formula	symmetry	case	theory	remark	equilibrium log₁₀[c_pair/(c_1 c_2)] in dilute solution at 100 °C (c_1 and c_2 for unpaired atoms, all concentrations per host atom)	equilibrium log₁₀[c_pair/(c_1 c_2)] in dilute solution at 400 °C (c_1 and c_2 for unpaired atoms, all concentrations per host atom)
Mo	Im-3m	N-N pair (interstitial N), 108-site supercell	r2SCAN	not checked against measurements; the interaction reaches far, so further shells and periodic images may matter; only an order of magnitude, with no vibrational entropy	5.0	3.1
Ir	Fm-3m, no. 225	Mn_Ir-N_i pair, 108-site supercell	RPBE on rescaled r2SCAN geometries	not checked against measurements; the functionals find different magnetic states; only an order of magnitude, with no vibrational entropy	8.8	5.2